| Formula | Functional | Remark | ΔE<sub>seg</sub> (reference: most stable solute site in bulk Cu, negative = segregation favored) [eV] |
|---|---|---|---|
| migration of In along a Σ3 [1-10](111) symmetric tilt grain boundary in fcc-Cu | RPBE | the same calculation in r2SCAN missed its lab check | 0.01 |